Calculated properties

barium manganese titanium oxide Ba4Mn3TiO12 (space group R-3m, #166) / r2SCAN+U / mean electron effective mass: 27.00 m_e
lead manganese tin chloride PbMnSn2Cl8 (space group P-1, #2) / r2SCAN+U+rVV10 / mean electron effective mass: 1.60 m_e
NaGeAsSe3 (space group P21/m, #11) / r2SCAN+rVV10 / mean electron effective mass: 0.23 m_e
rubidium cobalt titanium sulfide Rb2CoTiS4 (space group Fddd, #70) / r2SCAN+rVV10 / mean electron effective mass: 2.30 m_e
ordered CdTe0.2S0.8 (space group I-4m2, #119) / r2SCAN+rVV10 / mean electron effective mass: 0.14 m_e
Na2CuCl4 (space group C2/m) / r²SCAN / mean electron effective mass: 22.00 m_e
C16H22N2O5 (space group P1) / r2SCAN+rVV10 / mean electron effective mass: 4.90 m_e
Rb4CaCd3Br12 (space group Im-3m) / r2SCAN+rVV10 / mean electron effective mass: 0.29 m_e